Measurements on Na1 S2 Sb1 (β, NaCl type, high-temperature modification, Fm-3m) find a density of 3.6 g/cm³ (X-ray density). Calculations on Na1 S2 Sb1 (C2/m, No. 12) with r2SCAN+rVV10 yield a density of 3.79 g/cm³, an energy above competing phases of 22 meV/atom and a cohesive energy of 3.31 eV/atom. With DFT-PBEsol, we obtain for Sc5SiSe4 (I4/m) a density of 4.79 g/cm³, an energy above competing phases of 14 meV/atom and a states at Fermi level of 0.46 per eV per atom. With DFT (r2SCAN), we obtain for La2Al3Sn (Pmm2) a density of 5.03 g/cm³, an energy above competing phases of 0 meV/atom, a cohesive energy of 4.28 eV/atom and a states at Fermi level of 0.41 per eV per atom. Experiment gives CsErCdTe3 (Cmcm) a density of 6.016 g/cm³ (orthorhombic, calculated from X-ray cell). Calculations on CsErCdTe3 (Cmcm) with r2SCAN+rVV10 yield a density of 6.01 g/cm³ and an energy above competing phases of -19 meV/atom. Experiment gives ScAlO3 (Pnma) a density of 4.28 g/cm³ (perovskite). Calculations on ScAlO3 perovskite (Pnma) with DFT (r2SCAN) yield a density of 4.29 g/cm³, an energy above competing phases of 15 meV/atom and a cohesive energy of 6.80 eV/atom. Calculations on Cu1 Rh1 Sr2 (P6_3/mmc, No. 194) with vdW-DF3-opt2 yield a density of 4.70 g/cm³, an energy above competing phases of -6 meV/atom and a states at Fermi level of 0.53 per eV per atom. Calculations on Co5 Fe1 (Cmmm, No. 65) with DFT (r2SCAN) yield a density of 8.83 g/cm³, an energy above competing phases of 59 meV/atom, a cohesive energy of 4.73 eV/atom and a states at Fermi level of 0.57 per eV per atom. Experiment gives CaSi2 (R-3m) a density of 2.5 g/cm³ (298 K). Calculations on EuGe2-type CaSi2 with rev-vdW-DF2 yield a density of 2.51 g/cm³, an energy above competing phases of 17 meV/atom and a states at Fermi level of 0.17 per eV per atom.